First-principles data

- PbAl5Ru6 [Cmmm]: PBEsol near-Fermi-level density of states (DOS, window half-width ≈ 0.4 eV) 0.737 states/eV per atom
- WSi2 [Pnma], +0.8% biaxial strain in the (001) plane: r2SCAN near-Fermi-level density of states (DOS, window half-width ≈ 0.4 eV) 0.092 states/eV per atom, strain energy 2.547 meV per atom, average of the two in-plane principal stresses (tension taken as positive) 3.538 GPa
- W2Al2O7 [C2/m]: TASK near-Fermi-level density of states (DOS, window half-width ≈ 0.4 eV) 0.250 states/eV per atom
- Co3Si [Pm-3m], no spin: r2SCAN near-Fermi-level density of states (DOS, window half-width ≈ 0.4 eV) 1.406 states/eV per atom, relative energy (reference: run with ferromagnetic initial moments) 102.2 meV per Co atom
- CoPtNi2Si4 [Fmm2], I4mm order with 100% unlike pairs: r2SCAN near-Fermi-level density of states (DOS, window half-width ≈ 0.4 eV) 0.346 states/eV per atom
- Cu5Sn2S7 [C2]: WC near-Fermi-level density of states (DOS, window half-width ≈ 0.4 eV) 0.350 states/eV per atom
- WRe2S2Se2Te2 [P3m1]: r²SCAN+rVV10 near-Fermi-level density of states (DOS, window half-width ≈ 0.4 eV) 0.516 states/eV per atom
- ZrHfC2 [P-6m2]: PBEsol near-Fermi-level density of states (DOS, window half-width ≈ 0.4 eV) 0.175 states/eV per atom, energy relative to the P63/mmc ordering 5.962 meV per atom
- Mg6Zn4CdSi [Cmmm]: HSE06 (remark: doubtful) near-Fermi-level density of states (DOS, window half-width ≈ 0.4 eV) 0.281 states/eV per atom
- WTaB [P4/mbm]: PBEsol+SOC near-Fermi-level density of states (DOS, window half-width ≈ 0.4 eV) 0.375 states/eV per atom
- La5YSb6 [C2/m]: PBEsol near-Fermi-level density of states (DOS, window half-width ≈ 0.4 eV) 0.210 states/eV per atom
- Hf2RuAl3 [P63/mmc], +3.6% uniaxial strain along [11-20]: PBEsol near-Fermi-level density of states (DOS, window half-width ≈ 0.4 eV) 0.772 states/eV per atom, strain energy 12.43 meV per atom, uniaxial stress (+ tensile, − compressive) 6.629 GPa
- W2NbS8 [P-3m1]: vdW-DF2 (remark: doubtful: it relaxed to a cell whose proportions differ from the given one's by over 8%) near-Fermi-level density of states (DOS, window half-width ≈ 0.4 eV) 0.424 states/eV per atom
- GaFe12Ge3 [Imm2], spins alternating (010) planes: r2SCAN near-Fermi-level density of states (DOS, window half-width ≈ 0.4 eV) 0.780 states/eV per atom, spin polarization near EF 0.97 %, largest on-site spin moment 2.345 Bohr magnetons
- Pd8YLa3Cd4 [R-3m]: PBEsol+SOC near-Fermi-level density of states (DOS, window half-width ≈ 0.4 eV) 0.486 states/eV per atom
- Fe2RuSr3O9 [P4/mmm]: r2SCAN near-Fermi-level density of states (DOS, window half-width ≈ 0.4 eV) 0.203 states/eV per atom, spin polarization near EF -0.61 %, largest on-site spin moment 3.500 Bohr magnetons